Calculated properties

Formula & System & Method & Remark & Intensity-weighted average harmonic wavenumber [cm⁻¹] \\
\hline
a-SiO$_2$ surface at a coverage of 4.1 OH/nm² & band of the antisymmetric deformation of CH3 bonded to C (mixed with the bend of CH bonded to two C and Ru; 3 modes per cell) at the reacting site before the step O-H* + O-Ru(EtCp)* → (O)2Ru* + EtCpH (earlier: Ru(EtCp)(dmpd) binds at O-H and loses dmpd as Hdmpd; dmpd = 2,4-dimethylpentadienyl), 1.5 nm² cell & rev-vdW-DF2 & such values missed their lab check in r2SCAN+rVV10; one small patch, and a learned potential made the glass & 1449 \\